First-principles data

formula	symmetry	theory	result
K₂Pd(CN)₄	P2₁/c	r2SCAN	m_e* (DOS) 4.0 mₑ; CB effective density of states at 300 K 2e+20 cm^-3; energy difference between the first and second conduction bands 0.00 eV; hole effective mass m_h* 6.0 mₑ; DOS effective mass m*_DOS (holes) 12 mₑ; 300 K effective density of valence-band states N_V 9.9e+20 cm^-3
Rb₂Ca₂(SO₄)₃	P2₁3	r2SCAN	m_e* (DOS) 0.54 mₑ; CB effective density of states at 300 K 9.8e+18 cm^-3; energy difference between the first and second conduction bands 1.15 eV; hole effective mass m_h* 50 mₑ; DOS effective mass m*_DOS (holes) 24 mₑ; 300 K effective density of valence-band states N_V 2.9e+21 cm^-3
K₃CuP₂S₇	P2₁/c	r2SCAN+rVV10	m_e* (DOS) 2.0 mₑ; CB effective density of states at 300 K 7.1e+19 cm^-3; energy difference between the first and second conduction bands 0.01 eV; hole effective mass m_h* 14 mₑ; DOS effective mass m*_DOS (holes) 10 mₑ; 300 K effective density of valence-band states N_V 8e+20 cm^-3
YScO₃	Ibca	r2SCAN	m_e* (DOS) 0.89 mₑ; CB effective density of states at 300 K 2.1e+19 cm^-3; energy difference between the first and second conduction bands 0.22 eV; hole effective mass m_h* 3.6 mₑ; DOS effective mass m*_DOS (holes) 7.6 mₑ; 300 K effective density of valence-band states N_V 5.3e+20 cm^-3
RbLaF₄	Pnma	r2SCAN	m_e* (DOS) 36 mₑ; CB effective density of states at 300 K 5.4e+21 cm^-3; energy difference between the first and second conduction bands 0.00 eV; hole effective mass m_h* 17 mₑ; DOS effective mass m*_DOS (holes) 22 mₑ; 300 K effective density of valence-band states N_V 2.6e+21 cm^-3
C₅H₆ClN₃O	P2₁/c	r2SCAN+rVV10	m_e* (DOS) 9.0 mₑ; CB effective density of states at 300 K 6.7e+20 cm^-3; energy difference between the first and second conduction bands 0.00 eV; hole effective mass m_h* 7.4 mₑ; DOS effective mass m*_DOS (holes) 7.2 mₑ; 300 K effective density of valence-band states N_V 4.8e+20 cm^-3
LiBiCu₂F₈	I422	r2SCAN	m_e* (DOS) 22 mₑ; CB effective density of states at 300 K 2.6e+21 cm^-3; E(next same-spin CB) − E(lowest CB) 0.00 eV; hole effective mass m_h* 31 mₑ; DOS effective mass m*_DOS (holes) 16 mₑ; 300 K effective density of valence-band states N_V 1.6e+21 cm^-3
Bi₅O₇(NO₃)	P2₁/c	r2SCAN	m_e* (DOS) 6.1 mₑ; CB effective density of states at 300 K 3.8e+20 cm^-3; energy difference between the first and second conduction bands 0.00 eV; hole effective mass m_h* 12 mₑ; DOS effective mass m*_DOS (holes) 8.5 mₑ; 300 K effective density of valence-band states N_V 6.2e+20 cm^-3
KLiZnO₂	C2/m	r2SCAN	m_e* (DOS) 0.41 mₑ; CB effective density of states at 300 K 6.5e+18 cm^-3; energy difference between the first and second conduction bands 2.09 eV; hole effective mass m_h* 2.3 mₑ; DOS effective mass m*_DOS (holes) 3.3 mₑ; 300 K effective density of valence-band states N_V 1.5e+20 cm^-3
Li₂Mn(HPO₄)(PO₄)	P2₁	r2SCAN+U	m_e* (DOS) 25 mₑ; CB effective density of states at 300 K 3.1e+21 cm^-3; E(next same-spin CB) − E(lowest CB) 0.00 eV; hole effective mass m_h* 5.1 mₑ; DOS effective mass m*_DOS (holes) 5.3 mₑ; 300 K effective density of valence-band states N_V 3.1e+20 cm^-3
Mg₃Ni₃PdO₈	R3̄m	r2SCAN+U	m_e* (DOS) 1.9 mₑ; CB effective density of states at 300 K 6.6e+19 cm^-3; E(next same-spin CB) − E(lowest CB) 0.48 eV; hole effective mass m_h* 2.3 mₑ; DOS effective mass m*_DOS (holes) 5.3 mₑ; 300 K effective density of valence-band states N_V 3.1e+20 cm^-3
CaNiPdO₄	Imma	r2SCAN+U	m_e* (DOS) 4.6 mₑ; CB effective density of states at 300 K 2.4e+20 cm^-3; E(next same-spin CB) − E(lowest CB) 0.00 eV; hole effective mass m_h* 2.1 mₑ; DOS effective mass m*_DOS (holes) 7.6 mₑ; 300 K effective density of valence-band states N_V 5.2e+20 cm^-3
C₁₄H₁₈Br₂N₂O₂	P2₁/c	r2SCAN+rVV10	m_e* (DOS) 7.0 mₑ; CB effective density of states at 300 K 4.6e+20 cm^-3; energy difference between the first and second conduction bands 0.00 eV; hole effective mass m_h* 17 mₑ; DOS effective mass m*_DOS (holes) 12 mₑ; 300 K effective density of valence-band states N_V 1.1e+21 cm^-3
Na4CdSi2Se6	C2	r2SCAN	m_e* (DOS) 1.7 mₑ; CB effective density of states at 300 K 5.6e+19 cm^-3; energy difference between the first and second conduction bands 0.60 eV; hole effective mass m_h* 2.2 mₑ; DOS effective mass m*_DOS (holes) 3.2 mₑ; 300 K effective density of valence-band states N_V 1.5e+20 cm^-3
Rb₃CaSn₂Br₉	P3̄m1	r2SCAN+rVV10	m_e* (DOS) 0.45 mₑ; CB effective density of states at 300 K 7.6e+18 cm^-3; energy difference between the first and second conduction bands 0.15 eV; hole effective mass m_h* 0.51 mₑ; DOS effective mass m*_DOS (holes) 0.48 mₑ; 300 K effective density of valence-band states N_V 8.4e+18 cm^-3
kesterite-type Ag₂ZnGeS₄	-	r2SCAN	m_e* (DOS) 0.19 mₑ; CB effective density of states at 300 K 2.1e+18 cm^-3; energy difference between the first and second conduction bands 1.50 eV; hole effective mass m_h* 1.1 mₑ; DOS effective mass m*_DOS (holes) 1.6 mₑ; 300 K effective density of valence-band states N_V 4.9e+19 cm^-3
MoP₂O₇	C2/c	r2SCAN+U	m_e* (DOS) 7.6 mₑ; CB effective density of states at 300 K 5.2e+20 cm^-3; E(next same-spin CB) − E(lowest CB) 0.00 eV; opposite-spin CB edge relative to the overall CB minimum 1.19 eV; hole effective mass m_h* 5.0 mₑ; DOS effective mass m*_DOS (holes) 3.7 mₑ
Rb₂AgVBr₆	C2/m	r2SCAN+U+rVV10	m_e* (DOS) 6.9 mₑ; CB effective density of states at 300 K 4.5e+20 cm^-3; E(next same-spin CB) − E(lowest CB) 1.16 eV; hole effective mass m_h* 4.9 mₑ; DOS effective mass m*_DOS (holes) 8.7 mₑ; 300 K effective density of valence-band states N_V 6.4e+20 cm^-3
Na₃In₃CrBr₈	C2/m	r2SCAN+U+rVV10	m_e* (DOS) 2.8 mₑ; CB effective density of states at 300 K 1.2e+20 cm^-3; E(next same-spin CB) − E(lowest CB) 1.06 eV; opposite-spin CB edge relative to the overall CB minimum 0.75 eV; hole effective mass m_h* 6.2 mₑ; DOS effective mass m*_DOS (holes) 3.2 mₑ
RbPd2H	Fd-3m	r2SCAN	m_e* (DOS) 2.6 mₑ; CB effective density of states at 300 K 1e+20 cm^-3; energy difference between the first and second conduction bands 1.59 eV; hole effective mass m_h* 0.93 mₑ; DOS effective mass m*_DOS (holes) 7.3 mₑ; 300 K effective density of valence-band states N_V 4.9e+20 cm^-3
Fr₃PaS₄	Cmmm	r2SCAN+rVV10	m_e* (DOS) 9.0 mₑ; CB effective density of states at 300 K 6.7e+20 cm^-3; energy difference between the first and second conduction bands 0.00 eV; hole effective mass m_h* 1.1 mₑ; DOS effective mass m*_DOS (holes) 1.1 mₑ; 300 K effective density of valence-band states N_V 3.1e+19 cm^-3
Cs2Al2Si3O10	Fdd2	r2SCAN	m_e* (DOS) 0.46 mₑ; CB effective density of states at 300 K 7.8e+18 cm^-3; energy difference between the first and second conduction bands 1.53 eV; hole effective mass m_h* 4.4 mₑ; DOS effective mass m*_DOS (holes) 4.9 mₑ; 300 K effective density of valence-band states N_V 2.7e+20 cm^-3
YCrF6	Fm-3m	r2SCAN+U	m_e* (DOS) 4.4 mₑ; CB effective density of states at 300 K 2.4e+20 cm^-3; E(next same-spin CB) − E(lowest CB) 0.01 eV; hole effective mass m_h* 9.8 mₑ; DOS effective mass m*_DOS (holes) 10 mₑ; 300 K effective density of valence-band states N_V 8.1e+20 cm^-3
K₂MgHF₃	Immm	r2SCAN	m_e* (DOS) 0.83 mₑ; CB effective density of states at 300 K 1.9e+19 cm^-3; energy difference between the first and second conduction bands 1.75 eV; hole effective mass m_h* 2.3 mₑ; DOS effective mass m*_DOS (holes) 4.7 mₑ; 300 K effective density of valence-band states N_V 2.5e+20 cm^-3
CrTiV2O6	R3	r2SCAN+U	m_e* (DOS) 25 mₑ; CB effective density of states at 300 K 3.1e+21 cm^-3; E(next same-spin CB) − E(lowest CB) 0.37 eV; hole effective mass m_h* 24 mₑ; DOS effective mass m*_DOS (holes) 24 mₑ; 300 K effective density of valence-band states N_V 3e+21 cm^-3
C₁₄H₁₀Cl₂N₄	C2/c	r2SCAN+rVV10	m_e* (DOS) 6.7 mₑ; CB effective density of states at 300 K 4.4e+20 cm^-3; energy difference between the first and second conduction bands 0.00 eV; hole effective mass m_h* 15 mₑ; DOS effective mass m*_DOS (holes) 8.2 mₑ; 300 K effective density of valence-band states N_V 5.9e+20 cm^-3
C18H20O	P-1	r2SCAN+rVV10	m_e* (DOS) 9.4 mₑ; CB effective density of states at 300 K 7.3e+20 cm^-3; energy difference between the first and second conduction bands 0.24 eV; hole effective mass m_h* 18 mₑ; DOS effective mass m*_DOS (holes) 7.6 mₑ; 300 K effective density of valence-band states N_V 5.2e+20 cm^-3
KTlHgSe₂	Pccm	r2SCAN+rVV10	m_e* (DOS) 1.4 mₑ; CB effective density of states at 300 K 4.1e+19 cm^-3; energy difference between the first and second conduction bands 0.17 eV; hole effective mass m_h* 1.1 mₑ; DOS effective mass m*_DOS (holes) 1.1 mₑ; 300 K effective density of valence-band states N_V 2.9e+19 cm^-3
ordered RbSr₀.₅Ca₀.₅F₃	P2₁/c	r2SCAN	m_e* (DOS) 0.52 mₑ; CB effective density of states at 300 K 9.4e+18 cm^-3; energy difference between the first and second conduction bands 1.68 eV; hole effective mass m_h* 18 mₑ; DOS effective mass m*_DOS (holes) 29 mₑ; 300 K effective density of valence-band states N_V 4e+21 cm^-3
Rb₃SnBr₆	R3̄	r2SCAN+rVV10	m_e* (DOS) 2.2 mₑ; CB effective density of states at 300 K 8.4e+19 cm^-3; energy difference between the first and second conduction bands 3.24 eV; hole effective mass m_h* 7.7 mₑ; DOS effective mass m*_DOS (holes) 5.4 mₑ; 300 K effective density of valence-band states N_V 3.2e+20 cm^-3
Bi3CuO6	P2/m	r2SCAN	m_e* (DOS) 4.2 mₑ; CB effective density of states at 300 K 2.2e+20 cm^-3; energy difference between the first and second conduction bands 2.82 eV; hole effective mass m_h* 2.9 mₑ; DOS effective mass m*_DOS (holes) 5.2 mₑ; 300 K effective density of valence-band states N_V 3e+20 cm^-3
CsBaCrO₄	P2₁/m	r2SCAN+U	m_e* (DOS) 2.9 mₑ; CB effective density of states at 300 K 1.2e+20 cm^-3; E(next same-spin CB) − E(lowest CB) 0.09 eV; opposite-spin CB edge relative to the overall CB minimum 0.78 eV; hole effective mass m_h* 9.3 mₑ; DOS effective mass m*_DOS (holes) 6.0 mₑ